DFT results

Within DFT-PBEsol, CsIO3 [R3m, No. 160] (remark: without LO-TO splitting) is found to have an ω_max(Γ) of 725 cm⁻¹. Within DFT (r2SCAN), spinel CdIn2O4 [Fd-3m] (-1% biaxial strain in the (110) plane) is found to have a static k value of 10.1. LiNbO3-type ZnGeO3 (+5.4% shear strain between [1-100] and [11-20]) was studied in r2SCAN+D3(BJ), where its theoretical direct gap E_g,dir equals 2.378 eV. Within DFT (r2SCAN), Cu2CdSnSeSTe2 [Cm, No. 8] is found to have a volume of 26.4 Å3/atom. Within DD-r2SCANH, Sr2Ca4TeSe5 [C2, No. 5] (+1.12% shear strain between [100] and [010]) is found to have a theoretical direct gap E_g,dir of 4.039 eV. intermetallic MgIrZn2 [P4/mmm, No. 123] was studied in hybrid DFT (HSE06), where its electronic density of states near the Fermi level (within about 0.2 eV) equals 0.343 states/eV per atom, its average electron speed at the Fermi level equals 7.310 10⁵ m/s, its G_H equals 53.19 GPa, its E_Hill equals 139.8 GPa, its c11 equals 163.3 GPa and its c12 equals 111.8 GPa. RbNiSbF6 [P3, No. 143] was studied in DFT-PBEsol, where its minimum optical phonon frequency ω_min at the Γ point (imaginary modes negative) equals 73.77 cm⁻¹. Zn2Hg2SSeTe2 [Cmm2, No. 35] was studied in PET-OMAD-S (machine-learned potential), where its formation energy from the elements equals -0.33 eV/atom. barium gallium telluride (BaGa2Te4) [Cccm, No. 66] was studied in HISS, where its volume equals 35.6 Å3/atom. Al2S2Se [Imm2, No. 44] was studied in MACE-MPA-0+D3(BJ) (machine-learned potential), where its volume equals 22.2 Å3/atom. Within DFT (LDA), B1 TiC is found to have an electronic density of states near the Fermi level (within about 0.4 eV) of 0.159 states/eV per atom. Ca4Ir2InGaN2 [I4/mmm, No. 139] was studied in DFT (r2SCAN), where its volume equals 19.4 Å3/atom. Within r2SCAN+D3(BJ), As4S3O [P1] (+1.5% biaxial strain in the (001) plane) (remark: without LO-TO splitting) is found to have an ω_max(Γ) of 520 cm⁻¹. Within DFT-PBEsol, intermetallic Mo3Nb3Pt2 [R32, No. 155] (remark: doubtful) is found to have an electron-phonon resistivity at 300 K of 188.6 μΩ-cm. Within DFT (LDA), La2Pt2IBr [C2/m] (remark: doubtful: it includes the strain energy of another functional's geometry) is found to have a formation energy from the elements of -1.49 eV/atom. Within r2SCAN+D3(BJ)-ATM, In2CF2 [P-3m1, No. 164] is found to have a volume of 13.0 Å3/atom.